Within PBE+U, Cu2EuP4 (Fddd, no. 70) is found to have a ΔEf of -0.5 eV/atom. CdSbGaS4 (I-4) was studied in GGA-PBE (remark: doubtful: it includes the strain energy of another functional's geometry), where its ΔEf equals -0.4 eV/atom.